Simulation summary

NiPTe (P3m1, #156)
functional: rVV10
volume: 19 Å^3/atom

Ti2WIn (P4/mmm, #123)
functional: PET-OMat-S (machine-learned potential)
B_0: 131 GPa

TiNb2Al9 (Fmmm, #69)
functional: DFT (r2SCAN)
wavenumber of the lowest-lying optical phonon at the Brillouin zone centre (negative if imaginary): 132.0 cm-1

YCuHfS4 (Imma)
functional: DFT (r2SCAN)
remark: doubtful: the gap is so narrow that the bands may be inverted
directionally averaged hole effective mass (harmonic mean): 0.374 m₀

NaAlSnTe4 (I-4, #82)
functional: DFT (PBEsol)
formation enthalpy: -0.4 eV atom⁻¹

LiGaSSe (Cm, #8)
functional: PBE0-1/3
calculated band gap E_g: 2.8 eV

HgMgZnS2Se (Pm, #6)
functional: DFT-LDA
enthalpy of mixing ΔH_mix from the R3m end members HgZn2S2Se and HgMg2S2Se: 9.018 meV atom⁻¹

CoNi2Ga3 (P4/mmm, #123), at a pressure of 4 GPa
functional: hybrid DFT (HSE06)
volume: 12 Å^3/atom